[DFT-LDA] Pt3Mo [Pm-3m], -0.75% isotropic strain within the (001) plane: density of states within about 0.2 eV of the Fermi level = 1.524 states/eV per atom, mean Fermi velocity = 2.798 10⁵ m/s, largest spin moment on one atom = 0.000 μB